HSE06, on the structure from PBE0 gives GdAu3O6 [P-3, #147] an optical dielectric constant ε∞ calculated with HSE06 of 5.46.